Task: estimate the HSE06 on r2SCAN geometries result for P63mc GaN containing 1.2×10²¹ cm⁻³ of Cl_N substitutional defects (2.78% of N sites) (periodic charge-neutral doping, pristine r2SCAN lattice constants, SOC not included) (remark: not checked against measurements; the Fermi level is uncertain).
Answer: E_F relative to the CB edge 1.826 eV

Q: What does r²SCAN give for cubic SrTiO3:F (Pm-3m) with F_O on 1.23% of O sites, 6.2×10²⁰ cm⁻³ (periodic charge-neutral doping, pristine r2SCAN lattice constants, SOC not included) (remark: not checked against measurements; forms that distort the whole host were lower)?
A: The E_F relative to the CB edge is 0.110 eV.

Q: What does HSE06 on r2SCAN geometries give for BAs (F-43m) with a substitutional sulfur concentration of 2.3×10²¹ cm⁻³ (6.25% of the arsenic sublattice) (periodic charge-neutral doping, pristine r2SCAN lattice constants, SOC not included) (remark: not checked against measurements)?
A: The penetration of the Fermi level into the rigid conduction band of the undoped host filled with as many electrons is 0.450 eV and the rigid-band DOS at E_F of the host at the same n-type carrier concentration is 9.2e+21 per eV per cm³.

Q: What does TASK on r2SCAN geometries give for CdTe (space group F-43m) doped with 2.3×10²⁰ cm⁻³ I occupying 1.56% of the Te sublattice (periodically repeated neutral impurity, at the pure host's r2SCAN+rVV10 lattice constants, SOC not included) (remark: not checked against measurements)?
A: The E_F relative to the CB edge is 0.655 eV.

Q: What does HSE06 on r2SCAN geometries give for InGaZnO4 (R3m) with La on 11.1% of the Zn sites (1.4×10²¹ cm⁻³) (crystal with Ga and Zn in separate layers, periodic array of neutral dopants, at the undoped r2SCAN lattice, no spin-orbit coupling) (remark: not checked against measurements)?
A: The electron Fermi energy (E_F − E_c) with the donors replaced by host atoms and their electrons compensated by jellium is 1.374 eV.

Task: estimate the r²SCAN result for Nb-doped MgZnO2 (Pmc2₁) with 3.12% of the Zn sites replaced by Nb (6.6×10²⁰ cm⁻³) (long-range-ordered alloy, regularly spaced neutral dopants, constrained to the pristine r2SCAN cell, no SO coupling) (remark: not checked against measurements).
Answer: electron Fermi energy (E_F − E_c) with the donors replaced by host atoms and their electrons compensated by jellium 0.754 eV

Task: estimate the HSE06 on r2SCAN geometries result for MgZnO2 (Pmc2₁) with 12.5% Ce substitution for Zn (2.6×10²¹ cm⁻³) (long-range-ordered alloy, regularly spaced neutral dopants, constrained to the pristine r2SCAN cell, no SO coupling) (remark: not checked against measurements).
Answer: E_F relative to the CB edge 1.541 eV

Q: What does LAK on r2SCAN geometries give for In2O3 (Ia-3) with Si on 1.56% of the In sites (4.8×10²⁰ cm⁻³) (periodic array of neutral dopants, site beside 6 O, at the undoped r2SCAN lattice, site symmetry -3, no spin-orbit coupling) (remark: not checked against measurements; another form is close in energy, and other methods may prefer it)?
A: The penetration of the Fermi level into the rigid conduction band of the undoped host filled with as many electrons is 0.813 eV and the rigid-band DOS at E_F of the host at the same n-type carrier concentration is 1.1e+21 per eV per cm³.